Simulation summary

HfZr₃O₈ (No. 111) was studied in HSE06, where its calculated E_gap equals 5.82 eV.
BaCaH4 (P-1) was studied in r2SCAN, where its optical dielectric constant calculated with r2SCAN equals 4.09.
Within r2SCAN, Mo₆ZnGa₅C₃ (No. 36) is found to have a bulk modulus B0 of 161 GPa.
Within HSE06, KAl₁₁O₁₆(OH)₂ (No. 166) is found to have a calculated min. direct gap of 6.47 eV.
Within the study of a molecule's splitting in DFT (r2SCAN, on a path from the gas that only a learned potential relaxed), Zr₂PbN (0001) (No. 194) (remark: on the Zr side of (0001)) is found to have an Ea(H₂O(g) dissociative adsorption, r2SCAN) of 0.00 eV.
HgIn₂SnSe₂S₄ (No. 141) was studied in r2SCAN+rVV10, where its bulk modulus B0 equals 52 GPa.
3R-tungsten disulfide (No. 160) was studied in vdW-DF-cx, where its theoretical density equals 7.75 g/cc and its formation energy ΔEcp relative to the most competing phases equals -906 meV per atom. Experiment gives WS2 (R3m) a density of 7.73 g/cm³ (3R).
CuCo₂PtTe₆ (0001) (No. 162) was studied in RPBE, where its RPBE adsorption energy of CH₃ equals 0.82 eV.
Al₁₇P₁₈H₃ (No. 160) was studied in r2SCAN, where its calculated min. direct gap equals 2.32 eV.
Na₃YIn₂S₆ (131) (No. 12) (atoms: as cut, against: water) was studied in r2SCAN, where its semi-local DFT ionization potential (IP) equals 5.40 eV and its CBM depth below vacuum (semi-local functional) equals 2.85 eV.
Within r2SCAN, Cs₃Y₁₅Sn₄Se₁₄ (No. 2) is found to have a surface energy γ of the lowest-energy face in its most stable termination of 0.26 J m-2.
Within HSE06 with spin-orbit coupling where it matters, averaged at 300 K, over all directions, Ag₂MgSnS₄ (No. 82) is found to have an avg. mh* at the HSE06 level of 1.09 mₑ.